Calculated properties

At the PBEsol ΔSCF on r²SCAN+rVV10 geometries level, an N atom (bonded to 2 C and Sn; one of 2 alike) of intact adsorbed Sn(NMe2)4 on fluorinated (-111) surface of monoclinic HfO2 with 18.3 F atoms per nm² (surface coverage 0.76 nm⁻²) (remark: not checked against measurements; the surface is metastable, as it has a lower form; a bond of the surface opens) shows a N 1s binding energy shift with respect to N bound to 2 C and one Sn in gas-phase TDMASn of 2.17 eV.